r²SCAN gives ordered Sc0.75Al0.25N [Pm-3m] (remark: doubtful: it includes the strain energy of another functional's geometry) a ΔE_mix vs. Fm-3m ScN and Fm-3m AlN of 144.6 meV per atom. WC predicts that ordered Sc0.5Al0.5N [P4/mmm] has a ΔE_mix vs. Fm-3m ScN and Fm-3m AlN of 179.5 meV per atom.